Simulation summary

CaFeIrP2 [I-4m2] | r2SCAN meta-GGA | mean net atomic charge of Ca from Bader analysis 1.41 e | mean net atomic charge of Fe from Bader analysis 0.43 e | mean net atomic charge of Ir from Bader analysis -0.73 e | mean net atomic charge of P from Bader analysis -0.55 e
Cd3(PO4)2 (cadmium orthophosphate) [P2_1/c] | r2SCAN meta-GGA | effective mass of electrons at an angle of 4° to the normal of the ab plane 0.44 m₀ | effective electron mass m*_e (⊥ to that direction) 0.40 m₀
Sc8PtCu2 [C2/m] | r2SCAN meta-GGA (remark: metallic, and in good metals electrons carry most of the heat) | B/G 2.12 | longitudinal sound velocity v_L 5.06 km/s | transverse wave speed c_T 2.72 km/s | average sound speed v_avg 3.04 km/s | Debye temperature 331 K | κ_L,min 0.78 W/m·K
Ca2LaSnN [P4/mmm] | r2SCAN meta-GGA | volume 25 Å³ per atom